First-principles data

[r2SCAN with HSE06's shift] a-Si23.1Mg15.4O61.5 (remark: a learned potential made the glass): calculated Tauc band gap = 6.086 eV, refractive index at 633 nm = 1.565
[r²SCAN] a-Si22.3La8.9Ta3.1O65.7 (remark: a learned potential made the glass): calculated bandgap energy with band tails included = 4.167 eV
[HSE06] a-TiO2, Cl dopant on an O site, averaged over sites (remark: this method failed its lab check; a learned potential made the glass; only 3 of 6 sites gave a value): U_eff (q = 0) = 0.10 eV
[r2SCAN with HSE06's shift] amorphous Si88B6Sr6 oxide (remark: a learned potential made the glass): calculated Tauc band gap = 7.261 eV, refractive index at 633 nm = 1.483